First-principles data

formula & space group & system & functional & largest displacement of a host atom [Å] \\
\hline
GaAlO3 & Cm & neutral O interstitial, 30-atom cell & GGA-PBEsol & 0.361 \\
trigonal Mg$_2$AsI & P3m1 & neutral Mg self-interstitial ($\mathrm{Mg_{i}}$), 36-atom cell & GGA-PBEsol & 0.286 \\
hexagonal Rb$_3$Cr$_2$Cl$_9$ & P6$_3$/mmc & neutral Cr self-interstitial ($\mathrm{Cr_{i}}$), 28-atom cell & GGA-PBEsol & 0.224 \\
1T-PtSe2 & P-3m1 & neutral Se interstitial, 27-atom cell & PBE+D3(BJ) & 1.978 \\
CsCl-type MgRh & Pm$\bar{3}$m & neutral interstitial B ($\mathrm{B_{i}}$), 32-atom cell & GGA-PBE & 0.545 \\
trigonal hafnium ditelluride & P$\bar{3}$m1 & neutral Hf self-interstitial ($\mathrm{Hf_{i}}$), under +1.2% of biaxial strain in the (0001) plane, 27-atom cell & PBE+D3(BJ) & 0.134 \\
In5PAs4 & Cm & neutral Cu interstitial, 30-atom cell & r²SCAN & 0.080 \\
rhombohedral GeBi$_2$Te$_4$ & R$\bar{3}$m & neutral interstitial Cu ($\mathrm{Cu_{i}}$), 28-atom cell & rVV10 & 0.685 \\
monoclinic ordered Ge$_{1.5}$Si$_{1.5}$N$_4$ & C2 & neutral interstitial Cu ($\mathrm{Cu_{i}}$), 28-atom cell & GGA-PBEsol & 0.597 \\
cubic ordered Ge$_{0.125}$Si$_{0.875}$ & P$\bar{4}$3m & neutral Si self-interstitial ($\mathrm{Si_{i}}$), 32-atom cell & GGA-PBEsol & 0.110 \\
rhombohedral ordered Ta$_{0.5}$Nb$_{0.5}$C & R$\bar{3}$m & neutral interstitial N ($\mathrm{N_{i}}$), 32-atom cell & GGA-PBE & 0.306 \\
tetragonal ordered Hf$_{0.5}$Zr$_{0.25}$Ti$_{0.25}$O$_2$ & I$\bar{4}$ & neutral interstitial H ($\mathrm{H_{i}}$), 24-atom cell & GGA-PBE & 0.325 \\
rhombohedral Li$_2$Si & R$\bar{3}$m & neutral Li self-interstitial ($\mathrm{Li_{i}}$), 24-atom cell & GGA-PBEsol & 0.144 \\
rhombohedral ScCdInO$_4$ & R3m & neutral Cd self-interstitial ($\mathrm{Cd_{i}}$), 28-atom cell & GGA-PBEsol & 0.183 \\
CdZnO2 & P3m1 & neutral Zn interstitial, 36-atom cell & GGA-PBE & 0.271 \\
K3B2Ta2NbO12 & Amm2 & neutral B interstitial, 40-atom cell & GGA-PBEsol & 0.689 \\
Hf3ZrO8 & Pmm2 & neutral O vacancy (site 3 of 6), 24-atom cell & GGA-PBEsol & 0.106 \\
trigonal Sn$_2$Si$_4$C$_5$Ge & P3m1 & neutral interstitial H ($\mathrm{H_{i}}$), 36-atom cell & r²SCAN & 0.193 \\
Ti3Zn3N & Fd-3m & neutral Ti vacancy, 28-atom cell & GGA-PBEsol & 0.089 \\
tetragonal YSi$_2$TaO$_8$ & I$\bar{4}$m2 & neutral O vacancy defect ($\mathrm{Vac_{O}}$) (site 1 of 2), 36-atom cell & GGA-PBE & 0.168 \\
hexagonal ordered Ta$_{0.5}$Nb$_{0.5}$STe & P$\bar{6}$m2 & neutral Nb self-interstitial ($\mathrm{Nb_{i}}$), 24-atom cell & PBE+D3(BJ) & 0.188 \\
hexagonal ordered Ge$_{0.5}$Si$_{0.5}$C & P6$_3$mc & neutral Ge self-interstitial ($\mathrm{Ge_{i}}$), 32-atom cell & GGA-PBEsol & 2.306 \\
blue gold (AuIn$_2$) & - & neutral Au self-interstitial ($\mathrm{Au_{i}}$), 24-atom cell & GGA-PBEsol & 0.070 \\
monoclinic HfVO$_4$ & P2$_1$ & neutral interstitial Li ($\mathrm{Li_{i}}$), 24-atom cell & r²SCAN & 0.106 \\
BaAl4 & I4/mmm & neutral Al vacancy (4-fold site), under +1.5% of biaxial strain in the (001) plane, 25-atom cell & DFT-LDA & 0.142 \\
triclinic ordered Sb$_2$Se$_{0.5}$Te$_{2.5}$ & P$\bar{1}$ & neutral Se self-interstitial ($\mathrm{Se_{i}}$), 30-atom cell & GGA-PBEsol & 0.902 \\
trigonal Mg$_2$ZnO$_3$ & P$\bar{3}$m1 & neutral interstitial H ($\mathrm{H_{i}}$), 48-atom cell & r²SCAN & 0.415 \\
In2SbBi & P4mm & neutral F interstitial, 32-atom cell & PBE+D3(BJ) & 0.717 \\
cubic Ta$_5$AuS & F$\bar{4}$3m & neutral S self-interstitial ($\mathrm{S_{i}}$), 28-atom cell & GGA-PBE & 0.281 \\
Ge8S2Se3Te3 & Pm & neutral Te interstitial, 32-atom cell & rVV10 & 1.197 \\
tetragonal Al$_2$BP$_3$ & I$\bar{4}$m2 & neutral P self-interstitial ($\mathrm{P_{i}}$), 30-atom cell & GGA-PBEsol & 0.964 \\
tetragonal Na$_5$Cd$_2$As$_3$ & I4/mmm & neutral Na self-interstitial ($\mathrm{Na_{i}}$), 30-atom cell & r²SCAN & 0.184 \\